Q: What does r2SCAN on HSE06 geometries give for N on C's site next to S on C's site in C (space group Fd-3m) (charge +2, spin 1/2, about C3v symmetry, nucleus: S with 3 C at 1.68 Å and 1 N at 1.98 Å, part of the defect, 1.98 Å from the atom with the most spin) (remark: the isotropic part lacks core polarization)?
A: The isotropic component of the sulfur-33 hyperfine interaction is 244 MHz and the ³³S anisotropic hf interaction constant b (A$_{parallel}$ = a$_{iso}$ + 2b) is 42.6 MHz.

Q: What does HSE06 ΔSCF on r2SCAN+rVV10 geometries give for a C atom (in C3H9ClSbSeSi; bonded to 3 H and Si; one of 3 alike) of the adsorbed product of the step O-SbCl2* + Se(SiMe3)2 → O-SbCl(Se(SiMe3))* + SiMe3Cl (earlier: SbCl3 binds at O-H and loses Cl as HCl) on α-cristobalite SiO$_{2}$(101) surface with 4.9 single silanol groups per nm² (coverage 0.61 per nm²) (remark: its lab check passed, but had no case like this; the product may have lower forms; less sure, as electrons probably drifted into a level that the hole pulls down)?
A: The C 1s core ionization energy (relative to the vacuum level of the surface with no adsorbate, calibrated using one experimental peak) is 289.49 eV.

Q: What does PBEsol on r2SCAN geometries give for vacancy-mediated migration of Ga in ZrN (zirconium(III) nitride) (space group Fm$\bar{3}$m) (on N's site, paired with a vacancy of N) (remark: the same calculation in r2SCAN missed its lab check)?
A: The activation energy for diffusion with a frozen-in vacancy concentration is 3.03 eV.

Q: What does r2SCAN+rVV10 give for a top Al atom (originally bonded to 3 F and 3 O) carrying 1 acac (the surface has 1 F fewer) on fluorine-passivated α-Al$_{2}$O$_{3}$(0001) with 10.2 fluorine atoms per nm² (in a rebuilt form of the surface, 1.37 nm² cell) (remark: the surface has many rebuilt forms, and lower ones may exist)?
A: The Δz(Al), outward positive is -0.01 Å and the number of unbroken bonds between the Al atom and the surface is 5.